DFT results

Task: estimate the DFT (LDA) result for CdZn2Se3 (P3m1) (+1.5% uniaxial strain along [11-20]).
Answer: average electron effective mass 0.06 m₀